DFT results

| crystal | space group | system | theory | remark | result |
|---|---|---|---|---|---|
| ordered MoS<sub>0.5</sub>Te<sub>1.5</sub> | Pmn2<sub>1</sub>, orthorhombic | isolated sheet, layer count 2 | mTASK | doubtful | hole conductivity effective mass (directional harmonic mean) 1.173 m_e |
| TaGaOCl4 | C2 | - | r2SCAN+rVV10 | - | hole conductivity effective mass (directional harmonic mean) 0.792 m_e |
| Y<sub>4</sub>N<sub>2</sub>Br<sub>5</sub>Cl | Cm, monoclinic | - | r2SCAN | - | hole conductivity effective mass (directional harmonic mean) 2.772 m_e; energy of mixing ΔE<sub>mix</sub> (reference states: Y<sub>2</sub>NCl<sub>3</sub> and Y<sub>2</sub>NBr<sub>3</sub>, both in space group C2/m) -2.504 meV/atom |
| RhCoAs<sub>2</sub>P<sub>2</sub> | Pc, monoclinic | - | optPBE-vdW | - | hole conductivity effective mass (directional harmonic mean) 0.618 m_e; median energy of optical excitations 2.675 eV |
| MoWOsTe4 | P-1 | - | HSE06 | - | hole conductivity effective mass (directional harmonic mean) 0.462 m_e; energy of mixing ΔE<sub>mix</sub> (reference states: Mo<sub>2</sub>OsTe<sub>4</sub> and W<sub>2</sub>OsTe<sub>4</sub>, both in space group P-1) -3.717 meV/atom |
| MnCuCs<sub>2</sub>I<sub>3</sub>Cl<sub>3</sub> | Fmm2, orthorhombic | - | PBEsol | doubtful: the gap is so narrow that the bands may be inverted | hole conductivity effective mass (directional harmonic mean) 0.316 m_e |
| BiSb5Se4S2Te3 | P1 | - | r2SCAN+D3(BJ) | - | hole conductivity effective mass (directional harmonic mean) 0.465 m_e; energy of mixing ΔE<sub>mix</sub> (reference states: Bi<sub>6</sub>Se<sub>4</sub>S<sub>2</sub>Te<sub>3</sub> and Sb<sub>6</sub>Se<sub>4</sub>S<sub>2</sub>Te<sub>3</sub>, both in space group P-1) -0.497 meV/atom |
| In4TeS3 | Fmm2 | - | r2SCAN-L | doubtful: the gap is so narrow that the bands may be inverted | hole conductivity effective mass (directional harmonic mean) 0.484 m_e |
| GaLuO<sub>3</sub> | R-3c, rhombohedral | - | r2SCAN | - | hole conductivity effective mass (directional harmonic mean) 1.430 m_e |
| Na<sub>2</sub>FrAsS<sub>4</sub> | I-42m, tetragonal | - | PBEsol | - | hole conductivity effective mass (directional harmonic mean) 1.258 m_e; Voigt–Reuss–Hill shear modulus 8.86 GPa; Young's modulus (Voigt–Reuss–Hill average) 23.54 GPa; elastic stiffness c11 45.09 GPa; elastic stiffness c12 21.26 GPa |
| Ag2HgBr4 | I-4 | - | LDA | - | hole conductivity effective mass (directional harmonic mean) 0.476 m_e |
| BiCaSbO<sub>4</sub> | Cm, monoclinic | - | r2SCAN | - | hole conductivity effective mass (directional harmonic mean) 1.945 m_e; Voigt–Reuss–Hill shear modulus 27.24 GPa; Young's modulus (Voigt–Reuss–Hill average) 68.38 GPa; largest normal-mode wavenumber at the simulation cell's Brillouin-zone center 555.2 cm-1; energy of mixing ΔE<sub>mix</sub> (reference states: CaBi<sub>2</sub>O<sub>4</sub> and CaSb<sub>2</sub>O<sub>4</sub>, both in space group C2/m) 8.279 meV/atom; Poisson's ratio (Voigt–Reuss–Hill average) 0.255 |
| Rb<sub>2</sub>TeBrCl<sub>3</sub>I<sub>2</sub> | Cm, monoclinic | - | PBEsol | - | hole conductivity effective mass (directional harmonic mean) 1.140 m_e; Voigt–Reuss–Hill shear modulus 4.66 GPa; Young's modulus (Voigt–Reuss–Hill average) 12.11 GPa; largest normal-mode wavenumber at the simulation cell's Brillouin-zone center 251.2 cm-1; energy of mixing ΔE<sub>mix</sub> (reference states: Rb<sub>2</sub>TeBr<sub>4</sub>I<sub>2</sub> and Rb<sub>2</sub>TeCl<sub>4</sub>I<sub>2</sub>, both in space group I4/m) 1.366 meV/atom; Poisson's ratio (Voigt–Reuss–Hill average) 0.300 |
| CrInS<sub>3</sub> | Cmc2<sub>1</sub>, orthorhombic | - | r2SCAN+rVV10 | - | hole conductivity effective mass (directional harmonic mean) 0.657 m_e; largest atomic spin magnetic moment 2.929 μ_B |
| Hg<sub>3</sub>SnSe<sub>4</sub> | I-42m, tetragonal | - | r2SCAN | doubtful: the gap is so narrow that the bands may be inverted | hole conductivity effective mass (directional harmonic mean) 0.725 m_e |
| Mo<sub>2</sub>YLaN<sub>6</sub> | Pm, monoclinic | - | r2SCAN | doubtful | hole conductivity effective mass (directional harmonic mean) 0.977 m_e |
| ZnSbI | Cmcm, orthorhombic | - | r2SCAN+D3(BJ) | - | hole conductivity effective mass (directional harmonic mean) 0.263 m_e |
| SrSiV<sub>2</sub>O<sub>8</sub> | P-3, trigonal | - | PBEsol | doubtful | hole conductivity effective mass (directional harmonic mean) 1.792 m_e |
| KLi2AcBi2 | P-3m1 | - | PBEsol | - | hole conductivity effective mass (directional harmonic mean) 0.181 m_e; Voigt–Reuss–Hill shear modulus 19.62 GPa; Young's modulus (Voigt–Reuss–Hill average) 45.31 GPa; elastic stiffness c11 65.00 GPa; elastic stiffness c12 7.36 GPa |
| CdPb<sub>2</sub>Se<sub>2</sub>Te | P-3m1, trigonal | - | r2SCAN | - | hole conductivity effective mass (directional harmonic mean) 0.509 m_e |
| TlYSSe | P6<sub>3</sub>mc, hexagonal | - | TM | - | hole conductivity effective mass (directional harmonic mean) 0.344 m_e |
| TlCaI<sub>3</sub> | P2<sub>1</sub>/m, monoclinic | isolated sheet, 1 layer thick | vdW-DF-cx | - | hole conductivity effective mass (directional harmonic mean) 0.853 m_e |
| VMgI<sub>4</sub> | P2/m, monoclinic | isolated sheet, layer count 2 | rVV10 | - | hole conductivity effective mass (directional harmonic mean) 2.384 m_e; largest atomic spin magnetic moment 2.742 μ_B |
| Sr<sub>6</sub>AsPSb<sub>2</sub> | Pmm2, orthorhombic | - | HSE06 | - | hole conductivity effective mass (directional harmonic mean) 0.876 m_e; energy of mixing ΔE<sub>mix</sub> (reference states: Sr<sub>3</sub>AsSb and Sr<sub>3</sub>PSb, both in space group Pmmn) 1.001 meV/atom |